Si(100)-(2×1), with one Br on each dimer atom, etch step (*Si)2(*SiBr)SiBr + H2O(g) + H2O(g) → (*Si)2(*SiBr)Si(OH) + HBr(g) + H2O(g) (H2O replacing Br, with a second H2O as the proton's relay), 1.18 nm² cell / RPBE//r²SCAN+rVV10 (remark: r2SCAN+rVV10 missed its lab check on barriers) / reaction barrier measured from the adsorbed initial state 1.37 eV / E(TS) − E(separated reactants) 1.23 eV / backward activation energy E_a,b (adsorbed products as reference) 1.28 eV / overall barrier height (greatest energy of any state above any preceding one, desorption steps included) 1.37 eV
slab of AlN(10-10) with one NH2 adsorbed at each top-layer Al site and one H at each top-layer N site, etch step *Al + *NH + HF(g) + NH3(g) → *Al-F + *NH-H + NH3(g) (HF splitting its H-F bond over Al and NH, with NH3 as the proton's relay), A_cell = 0.93 nm² / r²SCAN+rVV10 (remark: not checked against measurements; a barrierless path may exist; a higher saddle may lie on the way; other bonds change too; the saddle covers only a later part of the step) / activation energy relative to an intermediate 0.48 eV / E(TS) − E(separated reactants) -1.06 eV / overall barrier height (greatest energy of any state above any preceding one, desorption steps included) 0.85 eV